First-principles data

KIrS₂ (space group P6₃/mmc) by RPA@r²SCAN -> formation energy -0.9 eV per atom